Simulation summary

Formula & Symmetry & Case & Functional & Remark & Result & experimental value \\
\hline
CuSn2ZnO4 & P4/nmm & - & optB86b-vdW & - & density of states within about 0.4 eV of the Fermi level 0.199 states/eV per atom; spin polarisation near the Fermi level -8.20 % & - \\
Li9Ge4 & P63/mmc & - & PET-OMAD-S (machine-learned potential) & - & shear modulus (Hill average) 24.61 GPa; Young's modulus (Hill average) 59.68 GPa; elastic constant C11 69.39 GPa; elastic constant C12 29.03 GPa; elastic constant C13 2.44 GPa; elastic constant C33 105.2 GPa & - \\
orthorhombic Cd3SeTe2 & Imm2 & on the lattice of Hg3SeTe2 & Stillinger-Weber (force field) & - & bulk modulus 46 GPa & - \\
Mg2ScGa3O8 & Cm & -0.75% biaxial strain in the (001) plane & MACE-MPA-0+D3(BJ) (machine-learned potential) & - & volume 11.0 Å³/atom & - \\
Ga2Al2P3As & Amm2 & +1.8% shear strain between [001] and [010] & SCAN & - & hole mass (harmonic mean over directions) 0.265 m_e; energy relative to the unstrained cell 1.415 meV/atom; shear stress 1.192 GPa & - \\
Ca2ScPO6 & I4/m & - & PBEsol & - & calculated band gap 4.19 eV & - \\
CsCl-type PdMn & - & - & revPBE & not the ground state & density of states within about 0.2 eV of the Fermi level 0.514 states/eV per atom; mean Fermi velocity 6.490 10⁵ m/s; spin polarisation near the Fermi level -39.39 %; largest spin moment on one atom 4.120 μB & PdMn (CuAuI type, P4/mmm): ordered moment 4.4 μB (for Mn, 298 K, neutron diffraction) \\
cubic Ba2ZrTiO6 & Fm-3m & -1.5% uniaxial strain along [110], other dimensions held & rev-vdW-DF2 & - & electron effective mass 0.57 m_e & - \\
Mg3Zn2CdS3Se3 & P31m & -1.2% uniaxial strain along [0001] & PBEsol+U & - & calculated band gap 1.97 eV & - \\
rhombohedral In2GaAlS6 & R3 & - & MACE-MPA-0 (machine-learned potential) & without LO-TO splitting & highest zone-center phonon 331 cm-1 & - \\
Li2TaNbO6 & R-3 & +4.5% biaxial strain in the (0001) plane & SevenNet-l3i5 (machine-learned potential) & - & energy relative to the unstrained cell 28.75 meV/atom; mean in-plane stress, positive in tension 8.622 GPa & - \\
rhombohedral Sb2Se2Te & R-3m & - & LDA & doubtful: the gap is so narrow that the bands may be crossed or inverted & calculated band gap 0.07 eV & - \\